Simulation summary

Calculations on Hf4NbS8Te2 [P3m1, no. 156] (uniaxially strained by +1% along [11-20]) with PBEsol+DMFT yield a calculated energy band gap of 0.00 eV. Calculations on Y3Sc3AsTe5 [Cm, no. 8] with WC yield a calculated energy band gap of 0.00 eV. Calculations on MgCuO2 [I4mm, no. 107] with vdW-DF3-opt2 yield an elastic stiffness coefficient c44 of -7.14 GPa. Calculations on ScZr8 [P6/mmm] with PBEsol yield an elastic stiffness coefficient c33 of 208.7 GPa, an elastic stiffness coefficient c44 of 38.56 GPa, a Poisson's ratio (Voigt–Reuss–Hill average) of 0.272, a v_L (polycrystal) of 5.085 km/s, an isotropic aggregate V_S of 2.846 km/s and a Debye temperature from elastic wave velocities of 335.7 K. Calculations on FeAg2Cu3Sn6 [P3m1, no. 156] with MVS yield a magnetic moment of 0.21 μB/atom. Calculations on Fe3SnTe2 [P6_3/mmc, no. 194] with rVV10 yield a density of 6.949 g/cm^3, a mean nearest-neighbour (NN) spacing of 2.532 Å, a unit-cell parameter a of 4.284 Å, a length of lattice vector c of 16.28 Å and an average nearest-neighbor distance at the 3-coordinate Sn site of 2.474 Å. With MS2, we obtain for Cs2AuH5 [I4mm, no. 107] ((001) biaxial strain, ε = -1%) a direction-averaged hole mass m_h (harmonic mean) of 1.495 m₀, a strain energy of 0.389 meV atom⁻¹ and a half-trace of the in-plane stress tensor (compression negative) of -0.175 GPa. Calculations on GeSc2Te4 [I-4m2] with PET-OMAD-S (machine-learned potential) yield an E_form of -0.82 eV per atom. Calculations on CdTaNO2 [P4mm, no. 99] with SevenNet-l3i5 (machine-learned potential) yield a volume of 13.9 Å^3/atom. With PBEsol, we obtain for K2NiH4 [I4/mmm, no. 139] a volume of 16.9 Å^3/atom. Calculations on HgCdSeTe [R3m, no. 160] with PBEsol yield a calculated energy band gap of 0.00 eV. With HSE06, we obtain for MnGa2SbO8 [Cmmm, no. 65] (pressure: 10 GPa) a largest atomic spin magnetic moment of 2.574 Bohr magnetons. Calculations on NiPd3 [Cmmm, no. 65] (fixed PtPd3 cell) with WC yield an average DOS within approximately ±0.2 eV of the Fermi level of 1.805 states/eV per atom, a ⟨v_F⟩ of 2.391 10⁵ m/s, a spin polarization around the Fermi energy of -58.63 % and a largest atomic spin magnetic moment of 0.941 Bohr magnetons. Calculations on In3GaTa4O16 [C2, no. 5] with PET-OMat-S (machine-learned potential) (remark: without LO-TO splitting) yield a highest optical phonon frequency at Γ of 791 cm⁻¹. Calculations on FeCo3 [Pmmn] (at 2.5 GPa) with PBEsol yield a magnetic moment of 0.97 μB/atom. With r2SCAN+rVV10, we obtain for HfZrTiVS8 [P2/m, no. 10] an E_form of -1.56 eV per atom. Calculations on ReZrSe4 [Cmmm, no. 65] (fixed ReTiSe4 cell) with r2SCAN+rVV10 yield an average DOS within approximately ±0.2 eV of the Fermi level of 0.792 states/eV per atom. Calculations on TiSn2S6 [R-3, no. 148] with MS1 yield a calculated energy band gap of 0.50 eV. Calculations on boron nitride [Fmm2, no. 42] (under +4.5% shear between [100] and [010]) with HSE06+BSE yield a binding energy of the lowest Q = 0 exciton of 0.695 eV, an optical gap (lowest bright exciton) of 5.044 eV and a n(589 nm) with excitonic effects of 2.203. Experimentally, unstrained BN (hBN, P63/mmc) has an exciton binding energy of 149 meV (single crystal, optical absorption and cathodoluminescence). Experimentally, unstrained BN (zinc blende, F-43m) has a refractive index of 2.1 (300 K, infrared). With r2SCAN+SOC, we obtain for Zn2Ga3AlIn2 [Immm, no. 71] an E_form of 0.15 eV per atom. Calculations on MnRuSi [Cm, no. 8] with PBEsol yield an E_form of -0.52 eV per atom. Calculations on InAlPAs [Pmm2, no. 25] (pressure: 6 GPa) with HSE06@PBE yield a calculated minimum direct band gap of 2.161 eV. Calculations on Nb2Cu3Al [P6_3/mmc, no. 194] with MACE-MPA-0 (machine-learned potential) yield a bulk elastic modulus of 153 GPa. With r²SCAN, we obtain for Pd2As [Cmc21] a largest As–ligand distance in the first coordination shell of 2.918 Å. With r²SCAN, we obtain for Rb2AgBiF6 [Fm-3m] an E_form of -2.45 eV per atom. With MACE-MPA-0 (machine-learned potential), we obtain for CoPd4In5 [P4/mmm] an E_form of -0.38 eV per atom. With HSE06+D3, we obtain for C12H10Cl2ZnN2O4 [P-1, no. 2] a volume of 10.5 Å^3/atom. Calculations on Sr2BiSbO6 [C2/m, no. 12] with PBEsol yield an E_form of -2.16 eV per atom. Calculations on Rh5Cu2 [Immm] (+1.2% uniaxial strain along [001]) with PET-OMAD-S (machine-learned potential) yield a strain energy of 1.696 meV atom⁻¹ and a σ_uniaxial (tensile > 0) of 3.330 GPa. With PBEsol, we obtain for GaAlNBi [P3m1, no. 156] (remark: doubtful) a ⟨v_F⟩ of 7.879 10⁵ m/s. Calculations on V3B4 [Immm, no. 71] (uniaxially strained by -3% along [001]) with PBEsol yield an average DOS within approximately ±0.2 eV of the Fermi level of 0.399 states/eV per atom, a strain energy of 15.75 meV atom⁻¹ and a σ_uniaxial (tensile > 0) of -20.55 GPa. With rev-vdW-DF2, we obtain for Sb2S2Se [R-3m, no. 166] a direction-averaged hole mass m_h (harmonic mean) of 0.351 m₀, a Hill shear modulus of 23.42 GPa, a VRH-averaged elastic modulus E of 57.98 GPa, an elastic stiffness coefficient c11 of 91.11 GPa and an elastic stiffness coefficient c12 of 28.41 GPa.